r2SCAN+rVV10 run on WMoS2Se2 (space group P-6m2), +2% uniaxial strain along [1-100] finished: lowest optical phonon at the zone centre (negative if imaginary) = 23.93 cm⁻¹
MACE-MPA-0 (machine-learned potential) run on Cu2OSe (space group P-6m2) finished: lowest optical phonon at the zone centre (negative if imaginary) = -191.8 cm⁻¹
DFT (PBEsol) run on Br2KPSn (space group P-6m2) finished: lowest optical phonon at the zone centre (negative if imaginary) = -227.1 cm⁻¹
DFT (PBEsol) run on Ba2O6ScTa (space group Pmm2) finished: lowest optical phonon at the zone centre (negative if imaginary) = -38.29 cm⁻¹
DFT (PBEsol) run on Cd2STe (space group P3m1), biaxial ε_∥ = +3%, (0001) plane finished: lowest optical phonon at the zone centre (negative if imaginary) = 31.91 cm⁻¹
PET-OMat-S (machine-learned potential) run on Ge3Si (space group P-4m2), +1.5% shear, axes [100] and [001] finished: lowest optical phonon at the zone centre (negative if imaginary) = 87.81 cm⁻¹
DFT-LDA run on Ca3O4Zn (space group Pm-3m) finished: lowest optical phonon at the zone centre (negative if imaginary) = -171.2 cm⁻¹
r2SCAN meta-GGA run on HfN4Sc3 (space group Pm-3m) finished: lowest optical phonon at the zone centre (negative if imaginary) = 198.4 cm⁻¹
Stillinger-Weber (force field) run on SeTe5Zn6 (space group P31m) finished: lowest optical phonon at the zone centre (negative if imaginary) = 63.20 cm⁻¹
DFT (PBEsol) run on silicon-III, biaxial ε_∥ = +3%, (001) plane finished: lowest optical phonon at the zone centre (negative if imaginary) = 152.1 cm⁻¹
PBEsol+D3 run on F8Mg3Pb (space group Pm-3m) finished: lowest optical phonon at the zone centre (negative if imaginary) = -155.3 cm⁻¹
MACE-MPA-0 (machine-learned potential) run on MnO6Zn5 (space group Cm) (remark: not the ground state) finished: lowest optical phonon at the zone centre (negative if imaginary) = 85.58 cm⁻¹
DFT (PBEsol) run on thorium diselenide (ThSe2) (space group Pnma) finished: lowest optical phonon at the zone centre (negative if imaginary) = 41.86 cm⁻¹
PET-OMat-S (machine-learned potential) run on Co6ZrSiGe5 (space group P6mm) finished: lowest optical phonon at the zone centre (negative if imaginary) = -110.5 cm⁻¹
PET-OMat-S+D3(BJ) (machine-learned potential) run on Hf2S8TiZr (space group P2/m), [010] axis strained uniaxially by +4.5% finished: lowest optical phonon at the zone centre (negative if imaginary) = -84.94 cm⁻¹
SevenNet-l3i5+D3(BJ) (machine-learned potential) run on Cu2GaInO4 (space group P-6m2), +1.5% strain along [0001], no Poisson relaxation finished: lowest optical phonon at the zone centre (negative if imaginary) = 30.36 cm⁻¹
DFT-LDA run on CdNaP (space group P6_3mc) finished: lowest optical phonon at the zone centre (negative if imaginary) = 31.83 cm⁻¹
DFT (PBE) run on cubic double perovskite O6Pb2SbSc finished: lowest optical phonon at the zone centre (negative if imaginary) = -142.9 cm⁻¹
PET-OMat-S (machine-learned potential) run on AgAl2Cu (space group R3m) finished: lowest optical phonon at the zone centre (negative if imaginary) = 68.14 cm⁻¹
PET-OMat-S (machine-learned potential) run on Al3Cu2Pt (space group P4/mmm) finished: lowest optical phonon at the zone centre (negative if imaginary) = 80.24 cm⁻¹
r2SCAN+rVV10 run on Hf2SSe3 (space group P3m1), biaxial ε_∥ = -2%, (0001) plane finished: lowest optical phonon at the zone centre (negative if imaginary) = 21.73 cm⁻¹
MACE-MPA-0 (machine-learned potential) run on BInN2 (space group R3m) finished: lowest optical phonon at the zone centre (negative if imaginary) = 180.2 cm⁻¹
PET-OMAD-S (machine-learned potential) run on CdS2Zn (space group P3m1), biaxial ε_∥ = -1%, (11-20) plane finished: lowest optical phonon at the zone centre (negative if imaginary) = 51.70 cm⁻¹
PET-OMat-S (machine-learned potential) run on W3Mo3Co7 (space group R3m) finished: lowest optical phonon at the zone centre (negative if imaginary) = 81.30 cm⁻¹